At the HSE06 (relaxed in HSE06) level, H interstitial in low-density amorphous InGaZnO4 (4.75 g/cm³) (structure 5, 168 atoms per cell, EF = EC, μ = ½E(H2)) (remark: a learned potential made the glass; the activation energy is too high, to judge by measurements) shows a ΔEf(min) + ΔEm(long-range) for charge state +1 of 0.78 eV.